Computed values

At the r2SCAN+rVV10 level, the reaction PH2C(CH3)3(g) → PHC(CH3)3* + H* (dissociative adsorption) at neighbouring atoms of two dimers in one row (bare Si and bare Si) on bare silicon (001) wafer surface, 2×1 reconstructed (surface supercell of 2.36 nm²) (remark: the path was followed in a higher electronic state) shows a zero-point correction to ΔE_rxn, from the separated reactants to the product of 0.01 eV.